First-principles data

* monoclinic LiMnPd<sub>14</sub>S<sub>16</sub> (#8): DFT (r2SCAN) density 6.15 g/cm³, energy above competing phases 48 meV/atom, cohesive energy 3.93 eV/atom
* Co3GeSi2 (P6/mmm): DFT (r2SCAN) volume 12.6 Å³/atom
* monoclinic Ba<sub>2</sub>Ti<sub>13</sub>O<sub>22</sub> (#9): r2SCAN+U bulk modulus 156 GPa
* ZrZn2Al (P4/mmm), (221) surface: DFT (PBEsol) work function 4.16 eV
* monoclinic Mg<sub>5</sub>ZnO<sub>6</sub> (#12), (10-1) slab: DFT (r2SCAN) surface energy 1.04 J/m2
* ZrZnGa2 (P4/mmm), (111) surface: DFT (r2SCAN) work function 4.45 eV
* orthorhombic IrPt<sub>3</sub>Cu<sub>2</sub>In<sub>2</sub> (#69): DFT (r2SCAN) magnetic moment 0.00 μB/atom
* rhombohedral In<sub>4</sub>HfSe<sub>2</sub>S<sub>6</sub> (#160): r2SCAN+rVV10 volume 24.1 Å³/atom
* Zr6NiSb2 (P-62m): DFT (r2SCAN) volume 21.4 Å³/atom
* V2ZnN (P63/mmc): DFT (r2SCAN) largest atomic moment 0.70 μB, magnetisation 0.00 T, size of the spin polarisation at Fermi level 0.00 %, lead of parallel spins over the best other order -19 meV per magnetic atom
* Tm8C3S6 (P-31m): DFT (r2SCAN) volume 19.5 Å³/atom
* tetragonal Ge<sub>7</sub>Se<sub>12</sub>Cl<sub>4</sub> (#81), (001) slab: band alignment in G0W0 (on r2SCAN's bands) ionisation energy by G0W0 at the most stable face 7.63 eV, electron affinity by G0W0 4.42 eV